First-principles data

unsupported (-111) nanosheet comprising 6 cationic layers of m-ZrO2 (P21/c), with 2 H2O taken up on each face, doped with 1 Ti for Zr per 44 Å² cell, dopants in the second cation layer; one-shot HSE06 on r2SCAN+rVV10 orbitals and geometries (remark: not checked against measurements); energy to dissolve rutile TiO2 in the host and precipitate monoclinic ZrO2: 0.448 eV per Ti